Calculated properties

Within rev-vdW-DF2, the reaction CH₃CH(CH₃)OH* → CH₃CH(CH₂)OH* + H* on Ru(0001) precovered with 1.3 COD per nm² (1.59 nm² cell, cod: 1,5-cyclooctadiene) is found to have a C-H distance in the transition state (breaking bond) of 1.53 Å, a magnitude of the transition state's imaginary frequency (rigid slab) of 999 cm-1, a net Bader charge on the adsorbate in the transition state of -0.20 e and a zero-point correction to the forward barrier of -0.17 eV.
Within rev-vdW-DF2, the step in which adsorbed Rh(CH₂CHCH₂)₃ and adsorbed O react to give adsorbed Rh(CH₂CHCH₂)₂(CH₂CHCH) and adsorbed OH on Rh(100) (remark: the barrier may be far too high, as the path may not begin at the reactant's lowest pose) is found to have a C-H distance in the transition state (breaking bond) of 1.32 Å, a H-O distance in the transition state (forming bond) of 1.34 Å, a magnitude of the transition state's imaginary frequency (rigid slab) of 1328 cm-1, a net Bader charge on the adsorbate in the transition state of -0.84 e and a zero-point correction to the forward barrier of -0.09 eV.
the reaction cyclo[CCH2CH2CHCHCHCH2CH]* → cyclo[CCH2CH2CCHCH2CHCH]* + H* on Ir(100) was studied in rev-vdW-DF2, where its C-H distance in the transition state (breaking bond) equals 1.53 Å, its magnitude of the transition state's imaginary frequency (rigid slab) equals 726 cm-1, its net Bader charge on the adsorbate in the transition state equals -0.43 e and its zero-point correction to the forward barrier equals -0.19 eV.